DFT results

formula, symmetry, system, functional, remark, result
Pt3AuSb8, R-3, "(0001) surface, 7.5 Å film", r²SCAN+SOC, -, electronic density of states near the Fermi level (within about 0.2 eV) 0.661 states/eV per atom
Heusler MnCo2Si, Fm-3m, "point defect W_Mn, on 1 of 8 sublattice sites", optB86b-vdW, doubtful: it includes the strain energy of another functional's geometry, substitutional energy 1.50 eV
Cs4RhO4, C2/m, -, r2SCAN, doubtful, directionally averaged hole effective mass (harmonic mean) 2.714 m_0
triclinic LaO2, P-1, "(100)-oriented surface, 8.8-Å-thick slab", PBEsol, -, electronic density of states near the Fermi level (within about 0.2 eV) 0.726 states/eV per atom
Y2V2O7, Fd-3m, "Pd substituting for V, 1 in 8", mBEEF, -, electronic density of states near the Fermi level (within about 0.4 eV) 0.164 states/eV per atom; spin polarization around the Fermi energy 99.37 %; net μ_spin per cell 7 Bohr magnetons; maximum atom-resolved spin moment 1.058 Bohr magnetons
tetragonal BaAu2O2, I41/amd, "neutral point defect H_i, 30-site supercell, all Δμ = 0 relative to the elemental phases", r²SCAN+D3(BJ), -, formation energy E_f 0.75 eV
orthorhombic HgZn4S4Se, Imm2, "(010)-oriented surface, 7.8-Å-thick slab", PBEsol, -, electron affinity (EA) 4.17 eV
hexagonal ZrRhAs, P-62m, "(10-10)-oriented surface, 11.5-Å-thick slab", HSEsol, doubtful: the cell's symmetry or starting geometry may have kept it from a lower structure, vacuum work function 3.51 eV
InGaTe2, P3m1, "sheet, 1 layer", PBEsol+D3, doubtful, ionization energy 5.08 eV
HfVGe, P4/nmm, -, rev-vdW-DF2, doubtful: it includes the strain energy of another functional's geometry, formation energy per atom -0.60 eV atom⁻¹
tetragonal ordered SnAs0.8P0.2, I4/mmm, -, LDA, doubtful, electronic density of states near the Fermi level (within about 0.2 eV) 0.415 states/eV per atom
D022 VAl3, I4/mmm, -, WC, -, electronic density of states near the Fermi level (within about 0.4 eV) 0.297 states/eV per atom
Ti3AuAl2, Cmmm, "(010) surface, 11.7 Å film", r2SCAN, -, surface energy per unit area 1.94 J/m^2
triclinic As14In2Te19, P1, dopants far apart, PET-MAD-S 1.6+D3(BJ) (machine-learned potential), doubtful, pair interaction energy (negative = attractive) -0.190 eV
tetragonal CaPt2B2C, I4/mmm, "neutral point defect Vac_B, 30-site supercell, all Δμ = 0 relative to the elemental phases", PBEsol, -, formation energy E_f 3.09 eV
VTa2NbC4, R3m, "(11-20) surface, 6.2 Å film", r²SCAN+SOC, doubtful: it includes the strain energy of another functional's geometry, surface energy per unit area 3.29 J/m^2
hexagonal BaAgBi, P63/mmc, "point defect Ca_Ba, on 1 of 8 sublattice sites", HSE06, -, calculated gap between the highest occupied and lowest unoccupied levels 0.000 eV
tetragonal LiCuIn2Se4, I-42m, "point defect Cd_In, on 1 of 8 sublattice sites", PET-MAD-S 1.6 (machine-learned potential), -, substitutional energy 0.47 eV
orthorhombic LiCeSn2, Cmcm, "(001)-oriented surface, 6.8-Å-thick slab", PBEsol+SOC, -, vacuum work function 3.86 eV
tetragonal WNi3Zn2, P4/mmm, "(110)-oriented surface, 5.6-Å-thick slab", HSE06, doubtful: it includes the strain energy of another functional's geometry, surface energy per unit area 2.22 J/m^2
ZnTiO3, Cmc21, "(110) surface, 11.8 Å film", LDA, -, electron affinity (EA) 4.67 eV
tetragonal CuZn2Al, I4/mmm, "(100)-oriented surface, 7.5-Å-thick slab", r2SCAN, -, surface energy per unit area 1.24 J/m^2
L12 TaRh3, Pm-3m, "Zr substituting for Ta, 1 in 8", TPSS, doubtful: it includes the strain energy of another functional's geometry, substitutional energy -0.49 eV
Ba3ScNb2O9, P-3m1, -, HISS, -, electronic density of states near the Fermi level (within about 0.4 eV) 0.198 states/eV per atom